Computed values

delta′-dititanium nitride, vanadium substituting for titanium, x_V = 25%
functional: r²SCAN
density of states within about 0.4 eV of the Fermi energy: 0.532 states/eV per atom